Simulation summary

We ran HSE06+D3(BJ) on the neutral point defect V_Ga (site 3 of 8) in ordered GaTe0.125Se0.625S0.25 (P1, #1) (32-atom cell, from the pure elements) (remark: doubtful: it includes the strain energy of another functional's geometry) and found that its defect formation energy is 2.94 eV.

We ran HSE06 on TiMoSi (Pnma, #62) and found that its density of states within about 0.4 eV of the Fermi level is 0.354 states/eV per atom.